Computed values

| Compound | Space group | Case | Functional | Remark | Substitution energy [eV] |
|---|---|---|---|---|---|
| CaF2-type PtAl2 | - | substitutional Ge impurity at the Al site (GeAl), 1 out of 16 | PBE | doubtful: it includes the strain energy of another functional's geometry | 0.7 |
| ZnS | R3m | Cl substituting for S (site 1 of 3), 1 in 12 | LDA | - | 1.8 |